Computed values

silanol-terminated SiO<sub>2</sub>(101) in the α-cristobalite structure, α<sub>OH</sub> = 4.9 OH/nm² (single silanols only), reaction O-VCl3* + NH3 → O-VCl2(NH2)* + HCl (co-reactant's ligand exchange; following O-H* + VCl4 → O-VCl3* + HCl; the grafted V is bonded to one O and one OH of the surface), 1.63 nm² cell by HSE06-D3(BJ)//r2SCAN+rVV10 with a CCSD(T) cluster correction (remark: not checked against measurements) => adsorption energy before reaction (negative if bound) -1.32 eV, reaction energy (from the separated reactants to the separated products) 0.45 eV, reaction energy (from the separated reactants to the adsorbed products, before desorption) 0.27 eV, desorption energy of the gaseous product 0.18 eV
hydroxylated hexagonal La2O3(0001), with 10.0 OH per nm², etch step HF(g) → F (on 1 La) + H (on 1 OH), with the surface's La-O parted (HF splitting its H-F bond, starting over La and O), 1.20 nm² cell by rev-vdW-DF2//r2SCAN+rVV10 (remark: not checked against measurements; the surface has many forms, and lower ones may exist; the surface is metastable, as it has a lower form) => adsorption energy before reaction (negative if bound) -0.68 eV, reaction energy (from the separated reactants to the product) -1.10 eV
(001)-oriented GaP (2×2 surface, H-covered), reaction GaCl3(g) + H* → GaCl2* + HCl(g) (exchange with a surface group; the molecule's Cl atom bonds to the surface group's H atom, and the rest of the molecule stays on the surface) at a surface P atom, one H on each dimer, 1.18 nm² cell by RPBE//r2SCAN+rVV10 (remark: not checked against measurements) => adsorption energy before reaction (negative if bound) -0.59 eV, reaction energy (from the separated reactants to the separated products) 0.70 eV, reaction energy (from the separated reactants to the adsorbed products, before desorption) 0.70 eV, desorption energy of the gaseous product -0.01 eV
clean GaAs(110), reaction H2S(g) → SH* + H* (dissociative adsorption; SH goes to the Ga atom and H to the As atom) at two top atoms that face each other across a trough (bare Ga and bare As), 1.35 nm² cell by RPBE//r2SCAN+rVV10 (remark: not checked against measurements) => adsorption energy before reaction (negative if bound) -0.24 eV, reaction energy (from the separated reactants to the product) -0.07 eV